Computed values

When Ca_i in silicon-I (charge +1, spin 1/2, about C3v symmetry, nucleus: Si with 4 Si at 2.35 to 2.36 Å, 4.56 Å from the atom with the most spin, mean of 3 alike) is calculated with DD-PBE0 on HSE06 geometries (remark: probably depends on the cell's size), the site spin magnetisation (Voronoi-cell integration) is 0.006 electrons.